First-principles data

Boltzmann equation in the hybrid HSE06 gives Cu₂ZnGeTeS₃ in #8 (temperature: 300) a direction-averaged lattice thermal conductivity κ_lat at room temperature from the HSE06 phonon BTE of 5.83 W m⁻¹ K⁻¹, a lowest directional lattice thermal conductivity at room temperature from the Boltzmann transport equation with HSE06 of 5.32 W m⁻¹ K⁻¹, a κL,max/κL,min at room temperature (HSE06, BTE) of 1.23, a HSE06 mean relative line width of the phonon modes at room temperature from the Peierls-Boltzmann equation of 3.06 % and a coherence (tunnelling) conductivity normalised to total κL at room temperature (HSE06 + BTE) of 1.99 %.